Simulation summary

| compound | symmetry | system | method | remark | ρ_res [uOhm cm] | concentration-normalised residual resistivity of the defects [μΩ cm per % of sites] |
|---|---|---|---|---|---|---|
| nickel disilicide | #225 | randomly located oxygen interstitial defects (O_i), defect-to-lattice-site ratio 5.8:100, frozen ions, orientationally averaged | r2SCAN + Kubo-Greenwood on PBEsol geometries | not checked against measurements; not fully relaxed | 138 | 24 |